Simulation summary

Within DFT-HSE06, LiSbSe₂ [P3̄m1, No. 164] is found to have a calculated least direct gap of 1.18 eV.
Within DFT-HSE06, Na₅SbO₅ [C2/m, No. 12] is found to have a calculated least direct gap of 3.63 eV.
Li₅CSe₂ [I4/m, No. 87] was studied in DFT-HSE06, where its calculated least direct gap equals 4.63 eV.
Within DFT-HSE06, NdPmN2 [R-3m] (remark: 4f levels left out) is found to have a calculated least direct gap of 0.67 eV.
Within DFT-HSE06, NeTl₂Ca₃O₄ [R3̄m, No. 166] is found to have a calculated least direct gap of 3.00 eV.
the cesium sodium actinium iodide Cs₂NaAcI₆ [R3̄, No. 148] was studied in DFT-HSE06, where its calculated least direct gap equals 4.76 eV.
delafossite LaCuO2 [R-3m] was studied in DFT-HSE06, where its calculated least direct gap equals 3.94 eV.
Mn₄NCl₅ [I4̄, No. 82] was studied in r2SCAN+U, where its calculated least direct gap equals 2.75 eV.